First-principles data

| compound | space group | functional | result |
|---|---|---|---|
| Cs2Cu3CrF12 | R-3m | r2SCAN+U | distance to the convex hull 0.0 meV per atom; crystallographic density D_x 4.35 g/cc |
| monoclinic Y2OI3 | C2/m | r2SCAN+rVV10 | m_e* 1.20 m_0 |